| compound | symmetry | system | method | remark | calculated band gap [eV] | experimental value |
|---|---|---|---|---|---|---|
| 87R-SiC | R3m | +2.4% biaxial strain in the (11-20) plane | HSE06 hybrid DFT | - | 2.63 | unstrained SiC (4H, P63mc): band gap 3.26 eV (300 K) |
| Au2ZnIn3 | Pn-3m | - | rSCAN | - | 0.00 | - |
| Cl4 Ga1 Hg1 | P-1, no. 2 | - | HSE06+D3(BJ) | - | 3.70 | - |
| Cd2ZnS2Te | P3m1 | -0.75% uniaxial strain along [1-100] | DFT (PBEsol) | - | 0.00 | - |
| Cd1 K2 O4 Ti1 | I-4, no. 82 | - | DD-RSH-CAM | - | 6.39 | - |
| half-Heusler MnPtSn | F-43m, no. 216 | - | HSE06 hybrid DFT | - | 0.00 | - |
| Al3 In1 P3 Sb1 | Pmm2, no. 25 | -1% [001] uniaxial strain | HSE06@PBE | - | 1.58 | - |
| Co1 F6 Ge2 | P-1, no. 2 | - | HSE06 hybrid DFT | - | 4.92 | - |
| Ca1 Ni1 O3 Pt3 S5 | Cm, no. 8 | - | r²SCAN+rVV10 | not the ground state | 0.38 | - |
| Cr1 Cu1 Ga2 Ir2 Mn2 | P-4m2, no. 115 | - | DFT (PBEsol) | doubtful | 0.00 | - |
| K2Ba2SbBi | P4mm | - | HSE06 hybrid DFT | - | 1.07 | - |
| Ge1 Hf1 Ti1 | P-62m, no. 189 | -1% [11-20] uniaxial strain | DFT (PBEsol) | - | 0.00 | - |